Calculated properties

BaSrTi$_2$O$_6$ (space group #225) was studied in PBE (remark: doubtful: the cell and its end members may not have kept one structure), where its energy of mixing from SrTiO3 and BaTiO3 in the Pm-3m structure equals 7.495 meV/atom. A $\mathrm{Al_{Si}}$ center (site 3 of 5) in PbSi$_5$C$_6$ (space group #156) (substitution level 1/15) was studied in B3LYP (remark: doubtful: the moment doesn't fit the electron count, so bands are partly filled on this k-mesh), where its calculated widest gap near the Fermi level equals 0.945 eV, its calculated gap between filled and empty levels equals 0.000 eV, its net spin moment of the cell equals 0.555 μB and its largest spin moment on one atom equals 0.063 μB. Within rSCAN, In substituting for Sn in a sheet of HfSnSe4 (25% In) is found to have a density of states within about 0.4 eV of the Fermi level of 0.298 states/eV per atom. ScCu3In2O6 (space group C2/m) was studied in PBEsol (remark: doubtful), where its static dielectric constant equals 10.6. The (010) surface of Ta2AsP (space group Imm2) (6.8 Å film) was studied in PBEsol (remark: doubtful: it includes the strain energy of another functional's geometry), where its surface energy equals 2.83 J/m2. Within PBE, the (110) surface of MoNi (space group P4/mmm) (7.4 Å film) is found to have a work function of 3.99 eV. A neutral Sc vacancy (site 1 of 2) in ScInN2 (space group P-3m1) (36-atom cell) was studied in LDA, where its largest spin moment on one atom equals 0.167 μB. Within PBE, V substituting for Ti (next to 3 S and 3 Se) in Ti3SeS2 (space group P-6m2) (8.33% V) is found to have a density of states within about 0.4 eV of the Fermi level of 0.422 states/eV per atom.